{"compound": "α-Al2O3", "space_group": "R-3c", "system": "interstitial Ag, net spin 1 μB at charge 0 and 0 μB at charge -1, in a metastable form at charge 0", "method": "DFT-HSE06", "remark": "one charge is never the lowest (negative U); one vibration describes it poorly; such values missed their lab check", "S (q = 0, from the q = -1 geometry)": 59, "energy of the effective phonon mode at charge 0, 1D configuration coordinate for the 0/-1 transition [meV]": 27, "S (q = -1, from the q = 0 geometry)": 35, "energy of the effective phonon mode at charge -1, 1D configuration coordinate for the 0/-1 transition [meV]": 43, "PL FWHM (0 K, hole capture, initial charge -1) [eV]": 0.63}
{"compound": "4H-SiC", "space_group": "P63mc", "system": "C on Si's site next to F on C's site, on the hexagonal site of Si and the quasi-cubic site of C, net spin 0 μB at charge +1 and 1 μB at charge 0", "method": "HISS", "remark": "may be a broken-symmetry spin state; one vibration describes it poorly; such values missed their lab check", "S (q = +1, from the q = 0 geometry)": 24, "energy of the effective phonon mode at charge +1, 1D configuration coordinate for the +1/0 transition [meV]": 34, "S (q = 0, from the q = +1 geometry)": 23, "energy of the effective phonon mode at charge 0, 1D configuration coordinate for the +1/0 transition [meV]": 34}